When a 5-atom Nb cluster on bare β-Si3N4(0001) (non-reacted adsorption configuration) is calculated with r2SCAN+rVV10 (remark: this method missed its lab check; an atom lies within the surface; the surface is metastable, as it has a lower form; the flat form isn't level), the energy of the heaped or upright form relative to the flat-lying form is 0.54 eV. We ran r2SCAN+rVV10 on In_6 on fully CH3-terminated Si(111) (one CH3 on each top Si atom) (non-reacted adsorption configuration) (remark: this method missed its lab check; may include a change of the surface itself) and found that its energy of the heaped or upright form relative to the flat-lying form is -0.34 eV. We ran r2SCAN+rVV10 on a 4-atom Ru cluster on α-cristobalite SiO2(101) with 4.9 Cl per nm² (unreacted with the surface) (remark: this method missed its lab check; may include a change of the surface itself; rests on an intact structure that is metastable against reacting with the surface; the flat form may be barely stable, or a saddle; the flat form isn't level) and found that its energy of the heaped or upright form relative to the flat-lying form is -0.49 eV.